- Ca6CoN5 (P63/mcm): r2SCAN linear strain along a (%) per 1% increase in volume 0.32, % change in c per 1% change in cell volume 0.35
- GeAs2Se4 (R-3m): r2SCAN+rVV10 linear strain along a (%) per 1% increase in volume 0.15, % change in c per 1% change in cell volume 0.70